Computed values

Crystal, Symmetry, Theory, Theoretical Eg (direct) [eV]
VTa2O6, #60, HSE06, 2.04